DFT results

[r²SCAN] 3C-silicon carbide, complex formed by hydrogen in an interstitial position and a carbon antisite on the silicon site, 3C polytype, charge +1, C3v symmetry, local vibrational mode: the highest of 4, mainly a stretch of C-H: kinetic energy distribution (KED) fraction for the H atom in the defect = 0.93, kinetic energy distribution (KED) fraction for one carbon atom 1.09 Å from the defect's hydrogen = 0.06, tilt of the defect H atom's oscillation direction away from ⟨111⟩ = 0 deg
[LDA] polar o-phase Hf₀.₅Zr₀.₅O₂ (Pca21, No. 29) with S at an anion-site fraction of 1.56%, stress-free, one quasi-random Hf16Zr16O63S cell (remark: not checked against measurements): direction-averaged optical permittivity = 5.45
[r2SCAN+rVV10] uncovered (111) face of silver, band of the rock of CH3 bonded to Si (mixed with the antisymmetric Si-C stretch of CH3 bonded to Si; the 2nd highest in wavenumber of 3 such; 2 modes per cell) at the reacting site after the step SiMe3(NMe2) → SiMe3* + NMe2*, 1.2 nm² cell (remark: not checked against measurements; the product may have lower forms): per-cell infrared absorption intensity for light polarized normal to the surface = 0.1 km/mol
[HSE06 on r2SCAN geometries] Li atom inserted into amorphous TiSi₂O₆, charge +1, mean over cells (remark: not checked against measurements; a learned potential made the glass): ΔE‡ for 10 Å migration from the lowest-energy site = 0.82 eV